First-principles data

Crystal	Space group	System	Functional	Result
SiGe	No. 166	under biaxial strain of +0.75% in the (0001) plane	r2SCAN	energy relative to the unstrained structure 1.439 meV atom⁻¹; direction-averaged in-plane stress σip (positive for tension) 1.531 GPa
ZnO	-	-1% uniaxial deformation along [1-100]	r²SCAN+D3(BJ)	energy relative to the unstrained structure 0.420 meV atom⁻¹; axial stress under uniaxial loading (tensile positive) -1.134 GPa
Zn4InGaO7	P63/mmc	+2.4% biaxial strain in the (0001) plane, other dimensions held	r2SCAN	energy relative to the unstrained structure 14.95 meV atom⁻¹; direction-averaged in-plane stress σip (positive for tension) 8.007 GPa
CuZn2GaTe4	I-42m	-1.6% biaxial strain in the (100) plane	PBEsol	energy relative to the unstrained structure 3.163 meV atom⁻¹; direction-averaged in-plane stress σip (positive for tension) -1.180 GPa
Sr₄Br₃Cl₅	No. 6	[100], [010] shear strain component = +1.8%	SevenNet-0 (machine-learned potential)	energy relative to the unstrained structure 0.271 meV atom⁻¹; tangential stress 0.144 GPa
AlB₄N₅	No. 160	under biaxial strain of -1% in the (0001) plane	PBEsol	energy relative to the unstrained structure 3.703 meV atom⁻¹; direction-averaged in-plane stress σip (positive for tension) -8.533 GPa
InTaO₄	No. 65	+2% uniaxial deformation along [100]	r2SCAN	energy relative to the unstrained structure 6.337 meV atom⁻¹; axial stress under uniaxial loading (tensile positive) 8.474 GPa
KCuCl2	I-42d	-1.5% biaxial strain in the (001) plane	CHGNet 0.3.0 (machine-learned potential)	energy relative to the unstrained structure 1.604 meV atom⁻¹; direction-averaged in-plane stress σip (positive for tension) -0.640 GPa